First-principles data

- Ti vacancy in a stack of monoclinic ZrO2(010) between TiN(001) electrodes, outermost electrode layer at interface 1, site coordinated by 5 N + 1 O, 9.2×10¹³ cm⁻²: HSE06 (remark: one site in one model; includes a wider rearrangement of the stack; a hybrid's energy for a metal is a doubtful reference; not checked against measurements) formation energy at the electrode's Fermi level (against hcp Ti) 4.04 eV
- an O vacancy in a stack of amorphous HfO2 between TiN(111) electrodes with 5.2 more O per nm², 9.4 Å from the electrode's outer plane at interface 1, in the amorphous HfO2, at a site bonded to 4 Hf, 8.6×10¹³ per cm²: HSE06 (remark: one site in one model; includes a wider rearrangement of the stack; includes a false magnetism of the electrode; far spins add noise; not checked against measurements) defect formation energy at the electrode Fermi level, referenced to O2 molecules 4.05 eV, O scavenging energy, site to electrode interstitial (negative if favorable) 5.04 eV, E_scav(O), this site → pre-existing V_N in the electrode (negative = exothermic) -0.36 eV, O transfer energy from this site to the nearer interface (negative = favourable) -1.50 eV